DFT results

* ordered GaP0.5As0.25Sb0.25 (space group No. 111): DFT-LDA E_f -0.28 eV atom⁻¹
* Pb2SSe (space group R3m): GGA-PBE E_f -0.37 eV atom⁻¹